| compound | case | functional | remark | segregation energy relative to the film center (negative = favorable) [eV per Al] |
|---|---|---|---|---|
| freestanding anatase-phase (I41/amd) TiO2 nanosheet with (101) faces and 6 cation layers | 2×1, bare, 1 Al for Ti and 1 interstitial H per cell (39 Å²), dopants in the cation layer just beneath the outermost one | r2SCAN+rVV10 | this method missed its lab check | -0.090 |